DFT results

Task: estimate the DFT-PBEsol result for the point defect N_Se in tetragonal Zn₄Zr₃Se [I4/mcm] (1 in 4).
Answer: density of states within about 0.4 eV of the Fermi level 0.475 states/eV per atom

Q: What does DFT-PBEsol give for the point defect Ga_B in hexagonal Rh₃YB₂ [P6/mmm] (1 in 12)?
A: The density of states within about 0.4 eV of the Fermi level is 0.377 states/eV per atom.

Q: What does DFT (LDA) give for orthorhombic WNbSSe₃ [Pmn2₁]?
A: The density of states within about 0.4 eV of the Fermi level is 0.453 states/eV per atom.

Q: What does DFT-r2SCAN give for MgCuMn3O8 [C2/m]?
A: The density of states within about 0.4 eV of the Fermi level is 0.218 states/eV per atom, the spin polarisation near the Fermi level is -40.11 % and the largest spin moment on one atom is 2.761 μB.

Q: What does MS-B86bl give for the point defect W_Nb in rhombohedral NbTi₃N [R3̄m] (1 in 7)?
A: The density of states within about 0.4 eV of the Fermi level is 0.617 states/eV per atom.

Task: estimate the DFT-r2SCAN result for tetragonal CoFe₃ [I4/mmm].
Answer: density of states within about 0.4 eV of the Fermi level 0.424 states/eV per atom, spin polarisation near the Fermi level -37.09 % and largest spin moment on one atom 2.761 μB

Task: estimate the r²SCAN+SOC result for monoclinic MoV₉ [C2/m].
Answer: density of states within about 0.4 eV of the Fermi level 1.432 states/eV per atom

Q: What does DFT-HSE06 give for the point defect V_K⁰ (site 2 of 2) in trigonal Nb₂TiK₃O₉ [P3̄m1] (30-atom cell)?
A: The density of states within about 0.4 eV of the Fermi level is 0.380 states/eV per atom.

Task: estimate the rMS-RPBEl result for the point defect Nb_Ta⁰ in tetragonal PdNbTa [P4/nmm] (24-atom cell).
Answer: density of states within about 0.4 eV of the Fermi level 0.770 states/eV per atom

Q: What does DFT-PBEsol give for the point defect Cu_Pt (site 1 of 4) in trigonal Pt₇Rh₄Ru [P3̄m1] (14.3% Cu)?
A: The density of states within about 0.4 eV of the Fermi level is 1.426 states/eV per atom.

Task: estimate the BEEF-vdW result for Cu2GeTe3 [Cm].
Answer: density of states within about 0.4 eV of the Fermi level 0.292 states/eV per atom

Task: estimate the DFT-PBEsol result for the point defect In_Zn in tetragonal Zn₂Ni₆N [P4/mmm] (1 in 8).
Answer: density of states within about 0.4 eV of the Fermi level 0.745 states/eV per atom

Task: estimate the optPBE-vdW result for the point defect Au_La⁰ in tetragonal Sn₄Au₃AgLa₂ [P4̄m2] (30-atom cell).
Answer: density of states within about 0.4 eV of the Fermi level 0.397 states/eV per atom

Q: What does SG4 give for Sc4Ru2ZnGa [R-3m]?
A: The density of states within about 0.4 eV of the Fermi level is 0.570 states/eV per atom.

Task: estimate the DFT-PBEsol result for the point defect Hf_Zr (site 2 of 2) in hexagonal Zr₃CaN₄ [P6₃/mmc] (1 in 18).
Answer: density of states within about 0.4 eV of the Fermi level 0.249 states/eV per atom

Task: estimate the DFT-PBEsol result for U2Co3Si [P63/mmc].
Answer: density of states within about 0.4 eV of the Fermi level 1.571 states/eV per atom, spin polarisation near the Fermi level 3.05 % and largest spin moment on one atom 0.109 μB

Q: What does HSE12s give for the point defect Pb_Sn in rhombohedral SnRh₃Sr₂ [R3̄m] (1 in 4)?
A: The density of states within about 0.4 eV of the Fermi level is 0.401 states/eV per atom.

Task: estimate the DFT-PBEsol result for the point defect Heᵢ⁰ in tetragonal InCu₂O₄ [I4₁/a] (28-atom cell).
Answer: density of states within about 0.4 eV of the Fermi level 0.416 states/eV per atom, spin polarisation near the Fermi level 11.59 %, net spin moment of the cell 1.754 μB and largest spin moment on one atom 0.321 μB

Task: estimate the rVV10 result for Hf3V2S10 [C2/m].
Answer: density of states within about 0.4 eV of the Fermi level 0.395 states/eV per atom, spin polarisation near the Fermi level 66.05 %, shear modulus (Hill average) 21.73 GPa, Young's modulus (Hill average) 55.29 GPa, largest spin moment on one atom 0.969 μB and Poisson's ratio (Hill average) 0.272

Task: estimate the r²SCAN+rVV10 result for Pt substituting for Ni (14-fold site) in Ni2Ge [P63/mmc] (1 in 24).
Answer: density of states within about 0.4 eV of the Fermi level 0.541 states/eV per atom

Q: What does HSE12s give for Ca3Pd2Ga3Ge [P31m]?
A: The density of states within about 0.4 eV of the Fermi level is 0.315 states/eV per atom.

Task: estimate the DFT-HSE06 result for the point defect Ba_Ca in monoclinic Ca₂Sr₅ [C2/m] (1 in 8).
Answer: density of states within about 0.4 eV of the Fermi level 1.015 states/eV per atom

Task: estimate the optB88-vdW result for tetragonal Sc₂La₂Ge₂N [I4/mmm] (remark: doubtful: the average over energy may be far from the value at the Fermi level itself, and can even change the other way).
Answer: density of states within about 0.4 eV of the Fermi level 0.670 states/eV per atom

Q: What does v2-sregTM give for cubic Al₁₂W [Im3̄]?
A: The density of states within about 0.4 eV of the Fermi level is 0.337 states/eV per atom.